[a photodiode's simulation (drift-diffusion, with HSE06's gap and carriers and r²SCAN's spectrum)] BiIn7Sb2Te6 (C2), wavelength: 850, thickness: 800, diameter: 10, bias: 2.8, gap: HSE06, bands: hse06: QE at 850 nm = 99 %, photocurrent density at saturation = 18037.8 A/cm²